First-principles data

compound	space group	case	method	remark	result	observed
Pb2ZnTeO6	Fm-3m, cubic	-	HSE06 hybrid DFT	-	computed band gap 2.90 eV	-
PdBi	P63/mmc, hexagonal	-	GGA-PBE	-	net moment 0.00 μB/atom	-
Cs2Li5Pt10	Amm2, orthorhombic	-	GGA-PBE	-	energy of formation -0.48 eV/atom	-
Rh/Ir(111) at +2% strain, 100 °C, 100 Pa	-	-	our DFT code (PBE)	counted from water less hydrogen	energy of adsorbed O 0.67 eV	-
SiC (polytype 4H, dopant Al, dopant concentration 10^19.9/cm³, growth temp. 2000 °C, anion share 0.7)	-	-	our DFT code (r2SCAN)	-	log10 of the holes per cm³ 19.25; log10 of the compensating charge per cm³ 15.17; supersaturation -0.521 eV	-
L10 FeNi	P4/mmm, tetragonal	-	GGA-PBE	-	density 8.40 g/cm³; energy above competing phases -7 meV/atom; cohesive energy 4.90 eV/atom; states at Fermi level 0.62 per eV per atom	FeNi (tetrataenite, P4/mmm): density 8.275 g/cm³ (calculated from cell)
LaPtP	P-6m2, hexagonal	-	r2SCAN meta-GGA	-	net moment 0.00 μB/atom	-
InAs with 47% GaAs, doped with 10^16.1 cm⁻³ Be, grown at 500 °C with anion share 0.2 and 10^−1 bar of hydrogen, annealed at 400 °C	-	-	VASP (PBEsol with hybrid band edges)	-	log10 of the holes per cm³ 16.10; acceptor level 0.0173 eV; log10 of the solubility per cm³ 18.39; supersaturation -0.592 eV	-
boron arsenide	P63mc, hexagonal	H at an interstitial site (H_i)	the study of a defect (r2SCAN, against HSE06's band edges)	-	defect's formation energy in mid-gap, under the growth that favours it 2.71 eV	-
⅓ CN + ⅓ H + ⅓ SiH3 on the C face of 3C-SiC(111) at +2.6% strain	-	-	GGA-PBEsol	-	grafting energy 0.137 eV per site	-
lithium hexafluorostannate	P42/mnm, tetragonal	-	r2SCAN meta-GGA	-	depth of the self-trapped hole's level 4.05 eV; hole self-trapping energy 1.61 eV	-
BaSm2PdO5	P4/mbm, tetragonal	-	r2SCAN meta-GGA	4f moments left out	net moment 0.00 μB/atom	-
Rh3Ga3Ge4	Im-3m, cubic	(1 1 1) face	learned potential, on a structure that it relaxed and DFT didn't	-	adsorption energy of C by a learned potential, on a structure that it relaxed and DFT didn't 3.41 eV; adsorption energy of CH3 by a learned potential, on a structure that it relaxed and DFT didn't 0.27 eV; adsorption energy of C less that of CH3 by a learned potential, on a structure that it relaxed and DFT didn't 3.15 eV	-
LaGdAc2O6	Pm	-	r2SCAN meta-GGA	-	energy of formation -3.62 eV/atom	-
La2GeI2	R-3m, rhombohedral	-	optB86b-vdW	-	computed band gap 0.36 eV	-
MgAu3	P63/mmc, hexagonal	(21-30) face	r2SCAN meta-GGA	-	work function 4.81 eV	-
(Nb, F) co-doped WS2–30% MoS2 (10^19.5 cm⁻³ Nb, 10^18 cm⁻³ F) annealed at 550 °C after growth at 900 °C in 10^−4 bar of hydrogen at anion share 1	-	-	VASP (PBEsol with hybrid band edges)	hydrogen from H2 or its compound with the anion, whichever gives it the lower chemical potential	log10 of the holes per cm³ 18.27; acceptor level 0.184 eV; supersaturation 0.643 eV	-
Ba3In2O5I2	I4/mmm, tetragonal	-	r2SCAN+rVV10	-	density 6.23 g/cm³; energy above competing phases 15 meV/atom; cohesive energy 4.76 eV/atom	-
ThAl2As2Te2	P-3m1, trigonal	-	HSE06+D3	-	computed band gap 0.96 eV	-
GaAs, doped with 10^16.8 cm⁻³ Be and 10^19.5 cm⁻³ Se, grown at 900 °C with anion share 1	-	-	VASP (PBEsol)	-	log10 of the holes per cm³ 3.879; log10 of the compensating charge per cm³ 19.5; supersaturation 0.0818 eV	-
MnTh2N3	Immm, orthorhombic	-	r2SCAN meta-GGA	-	energy of formation -1.56 eV/atom	-
CaAuSb	P63/mmc, hexagonal	-	GGA-PBE	-	energy of formation -0.81 eV/atom	-
ScZr2Po6	P-31m, trigonal	-	r2SCAN+rVV10	-	density 8.27 g/cm³; energy above competing phases 8 meV/atom; cohesive energy 4.23 eV/atom; states at Fermi level 0.25 per eV per atom	-
monoclinic Na3Sc2(PO4)3	C2/c, monoclinic	start: r²SCAN	G0W0@r2SCAN	-	least direct gap by G0W0 from r2SCAN 8.61 eV; excess of the least direct gap over the band gap by G0W0 from r2SCAN 0.00 eV	-